Crystal; System; Theory; Length of the Zn-N bond to the dissociating ligand before dissociation [Å]; Wiberg-Mayer bond order to the leaving group (total); Relaxed force constant of the cleaved bond, before cleavage [N/m]; net charge on the dissociating ligand in the undissociated reactant from Bader analysis [e]; De (frozen fragment geometries) [kJ mol⁻¹]
gas-phase reaction ZnMe(hmds) → ZnMe + hmds; hmds: bis(trimethylsilyl)amido; PBE0-D3(BJ); 1.828; 0.41; 302; -0.58; 400